First-principles data

Within PBEsol ΔSCF on r²SCAN+rVV10 geometries, a surface O atom (bonded to 2 Zn, and to B of the adsorbate; 1.8 Å below the adsorbate-free surface's top heavy atom) beside reacted B2H6 (rearranged) on ZnO(10-10) (wurtzite), fluorinated, 11.9 F per square nanometre (0.75 nm⁻² coverage) (remark: its lab check passed, but had no case like this; the surface is metastable, as it has a lower form; other products may be lower) is found to have a binding energy Eb of the oxygen 1s level with respect to the vacuum level of the surface without adsorbates (calibrated to one measured line) of 537.65 eV and an O 1s core-level shift with respect to the substrate line of 0.46 eV.

Within harmonic transition-state theory on rev-vdW-DF2, H elimination from cyclo[CH2CHCHCHCHCH]* to give C6H6* and H* on the (100) facet of Rh (remark: this method missed its lab check on barriers; the saddle is mainly another motion than the bond's breaking) is found to have a log10 of the forward rate constant in s⁻¹ at 200 °C of 10.7, a log10 of the forward rate constant in s⁻¹ at 300 °C of 11.0, a log10 of the forward rate constant in s⁻¹ at 400 °C of 11.2 and a 300 °C reverse rate constant per site at unit coverages, log10(k/s⁻¹) of 2.4.

A defect pair of a Lu atom occupying a Hf lattice site and a Nb atom occupying a Hf lattice site in baddeleyite-type hafnium(IV) oxide (charge +1, spin 1/2, about C1 symmetry, nucleus: O with 1 Nb at 1.89 Å, 1 Hf at 2.21 Å and 1 Lu at 2.21 Å, 2.85 Å from the atom with the most spin) was studied in HSE06, where its principal component of A(¹⁷O) with the smallest absolute value equals -0.79 MHz, its ¹⁷O HFC principal value Aii (second largest in magnitude) equals -1.12 MHz, its principal component of A(¹⁷O) with the largest absolute value equals -13.5 MHz and its core-polarization contribution to the ¹⁷O isotropic hyperfine coupling constant equals 3.42 MHz.

An O atom (neighbours In at 2.07 Å (which has 5 O), In at 2.08 Å (5 O), In at 2.11 Å (6 O)) in amorphous In-Ga-O with In:Ga = 2:1 (pristine structure from quench run 6, 1 eV line broadening, absolute energy scale set by the measured peak of ZnO) was studied in r²SCAN with a full core hole (remark: such values missed their lab check; a learned potential made the glass), where its 5th peak energy in O K-XANES (of 5 peaks) equals 547.1 eV.

Within r2SCAN, Ni substituting for Sc at the coincidence interface of Al3Sc(111) with O-terminated α-quartz SiO2(0001) (one solute atom per 0.87 nm², matched at 3:4 surface cells, rotated by 30°, SiO2 strained by 1.7% and 1.7%) (remark: not checked against measurements; an idealized interface, with no sites tried inside the SiO2; the partner has distorted; a lower structure may exist; the conductor would break within itself first; the fracture surfaces are metastable; the bare oxygen-rich face may have a lower form) is found to have a free surface segregation energy, bulk Al3Sc substitutional site → Al3Sc fracture surface (negative when surface-bound) of -1.68 eV.

An O atom (bonded to 2 Al at 1.81 to 1.84 Å and 1 Mo at 2.16 Å; 2.7 Å from the defect's centre; 1.9 Å into the amorphous Al2O3 from the electrode's outer plane) at interstitial O (1.1 Å outside the electrode's outer plane) in a stack of Mo(110)/amorphous Al2O3/Mo(110) with an excess of 6.2 O atoms nm⁻² was studied in PBEsol ΔSCF on r²SCAN geometries (remark: atoms' shifts narrowly missed their lab check; one small model of the interface; the stack has a lower, rebuilt form), where its O 1s core-level shift relative to the same atom in the defect-free structure equals -0.31 eV, its O 1s ΔBE, initial-state part (with defect minus without, same atom) equals -0.48 eV and its O 1s chemical shift due to final-state effects, relative to the same atom in the defect-free system equals 0.17 eV.

The band of the C-C stretch of CH2 bonded to two C (mixed with the rock of CH2 bonded to two C; wag of CH2 bonded to two C; the highest in wavenumber of 4 such; one mode per cell) at the reacting site after the step O-H* + Ir(EtCp)(cod) → O-Ir(cod)* + EtCpH (cod = 1,5-cyclooctadiene) on Q³ α-cristobalite SiO2(101) surface (4.9 SiOH nm⁻²) (cell area 1.6 nm²) was studied in r²SCAN+rVV10 (remark: not checked against measurements; the product may have lower forms), where its out-of-plane IR intensity per cell equals 1.0 km/mol.

The reaction Ge-Se + HCl → Ge-Cl + H-Se of one molecule with one Ge-Se bond in glassy GeSe2 (scission of one 2.4 Å bond chosen for its low-energy product, with 4 Se around the attacked germanium and 2 Ge subtending 79° at the leaving selenium) was studied in PBE0-D3(BJ) on r²SCAN+rVV10 geometries (remark: not checked against measurements; a learned potential made the glass), where its E(pre-reaction complex) − E(empty glass) − E(free molecule) equals -0.44 eV.